Simulation summary

MgCrF6 (R-3) was studied in r2SCAN+U shifted to the HSE06 gap, where its onset of direct absorption at 1 per μm equals 3.29 eV, its calculated onset above band gap equals 0.17 eV, its onset of direct absorption at 10 per μm equals 3.34 eV, its direct absorption at 589 nm equals 0.00 per μm and its efficiency of an ideal solar cell 0.5 μm thick by direct absorption equals 1.4 %.